The (001) surface plane of Cd5TeS4 [I-4m2, #119] (terminated by a half layer of Cd, with S, Cd, S, Cd, S, Cd and S beneath, from the bulk band edges) was studied in r²SCAN+rVV10, where its EA equals 4.46 eV.

Within r2SCAN, the (001) surface plane of anatase TiO2 (O-terminated, with Ti beneath, from the bulk band edges) is found to have an EA of 4.67 eV. Experimentally, TiO2 (anatase, I41/amd) has an electron affinity of 4.2 eV.